Simulation summary

Within DFT (PBE), SnS2 (Fd-3m) (uniaxially strained by +1.6% along [111], zero transverse strain) is found to have a directionally averaged hole effective mass (harmonic mean) of 0.842 m₀.
t-ZrO2 (uniaxially strained by +1.6% along [100], zero transverse strain) was studied in DFT (PBEsol), where its calculated smallest valence-to-conduction band gap at the same k-point equals 3.958 eV. When ZrO2 (tetragonal, P42/nmc) is measured, the smallest direct gap is 5.87 eV (film, nanostructure, 5 nm layers in Al2O3 nanolaminate, Al2O3 absorption subtracted, optical transmission and reflection).
zinc blende ZnSe was studied in GLLB-SC, where its directionally averaged hole effective mass (harmonic mean) equals 0.273 m₀. In the lab, it shows a hole mass of 0.6 m_e (zincblende, 300 K).
Within PBE+D3(BJ), P2Te3 (Pnma) (-3% biaxial strain in the (100) plane) is found to have a cell volume per atom of 24.6 Å³/atom.